First-principles data

r2SCAN gives CdMgS2 (Pmn21) (+2.4% uniaxial strain along [001], other dimensions held) an E(ε) − E(0) of 3.143 meV/atom and a longitudinal stress in uniaxial tension (+) or compression (−) of 1.735 GPa. HSE06 predicts that η-AuSn4 (Ccce) (+3% uniaxial strain along [100], other dimensions held) (remark: doubtful) has an E(ε) − E(0) of 6.295 meV/atom. PET-OMAD-S (machine-learned potential) predicts that CaLaNiCu (Amm2) (-4.5% uniaxial strain along [001]) (remark: doubtful: it relaxed to a cell whose proportions differ from the given one's by over 8%) has an E(ε) − E(0) of 7.373 meV/atom and a longitudinal stress in uniaxial tension (+) or compression (−) of -2.482 GPa. r2SCAN predicts that Li4CuNBrCl (Imm2) (-0.5% biaxial strain in the (010) plane) has an E(ε) − E(0) of 0.298 meV/atom and an average in-plane stress (tensile positive) of -0.592 GPa. PBEsol predicts that MgCu2SiS4 (Pmn21) (-3.6% biaxial strain in the (010) plane) has an E(ε) − E(0) of 19.05 meV/atom and an average in-plane stress (tensile positive) of -4.486 GPa. r2SCAN gives CdZnGeSe4 (I-4) (+1.2% uniaxial strain along [100]) an E(ε) − E(0) of 0.342 meV/atom and a longitudinal stress in uniaxial tension (+) or compression (−) of 0.363 GPa. LDA gives Sc2FeRuIn2 (Amm2) (+3.6% uniaxial strain along [100], other dimensions held) an E(ε) − E(0) of 15.25 meV/atom and a longitudinal stress in uniaxial tension (+) or compression (−) of 7.773 GPa. PBEsol0 predicts that LiAuH2 (R-3m) (-3% uniaxial strain along [11-20], other dimensions held) has an E(ε) − E(0) of 2.023 meV/atom and a longitudinal stress in uniaxial tension (+) or compression (−) of -2.225 GPa. PBEsol predicts that LaAgCdSb2 (P3m1) (+3% shear strain between [11-20] and [1-100]) has an E(ε) − E(0) of 2.376 meV/atom and a shearing stress (τ) of 0.922 GPa. r2SCAN+rVV10+SOC predicts that SnGe3SeTe3 (Pm) (-0.5% biaxial strain in the (001) plane) has an E(ε) − E(0) of 0.336 meV/atom and an average in-plane stress (tensile positive) of -0.388 GPa. BEEF-vdW gives β-MoSi2 (+2.4% biaxial strain in the (10-10) plane) an E(ε) − E(0) of 22.09 meV/atom and an average in-plane stress (tensile positive) of 10.68 GPa. r2SCAN gives MgPb2SnS4 (P2/m) (+2.4% uniaxial strain along [100]) an E(ε) − E(0) of 2.702 meV/atom and a longitudinal stress in uniaxial tension (+) or compression (−) of 1.571 GPa. r2SCAN-L predicts that YSc3In2N6 (P3m1) (+3% biaxial strain in the (10-10) plane) has an E(ε) − E(0) of 25.19 meV/atom and an average in-plane stress (tensile positive) of 10.68 GPa. PET-OMAD-S (machine-learned potential) predicts that Pb6S5 (C2/m) (+2% biaxial strain in the (001) plane, other dimensions held) has an E(ε) − E(0) of 5.989 meV/atom and an average in-plane stress (tensile positive) of 1.710 GPa. LDA predicts that trigonal GeSb4Te7 (+2.4% uniaxial strain along [1-100], other dimensions held) has an E(ε) − E(0) of 4.763 meV/atom and a longitudinal stress in uniaxial tension (+) or compression (−) of 2.083 GPa. PET-MAD-S 1.6 (machine-learned potential) gives Ta3In (P4/mmm) (-1.2% biaxial strain in the (100) plane) an E(ε) − E(0) of 2.913 meV/atom and an average in-plane stress (tensile positive) of -2.164 GPa.